Calculated properties

1. TiCu2Al (space group P4/mmm): PBEsol+DMFT maximum long-time d-shell magnetic moment in the paramagnetic phase 0.467 μB, instantaneous d-shell moment (maximum over sites) 1.696 μB, quasiparticle mass renormalization 1.399
2. D03 Mn3Ge: PBEsol+DMFT maximum long-time d-shell magnetic moment in the paramagnetic phase 2.469 μB, instantaneous d-shell moment (maximum over sites) 2.869 μB